| Crystal | System | Functional | Remark | Defect level (0/-1) above EV of silicon [eV] |
|---|---|---|---|---|
| a regular Si-Si bond with added F near the interface of SiO2 on Si(001) (model 3) | 1.6 Å into the Si from interface 1 | TASK | one site in one model; the passivant doesn't stay bonded at the defect; the defect moves or rebonds away from this site; the same calculation in HSE06 missed its lab check | 0.86 |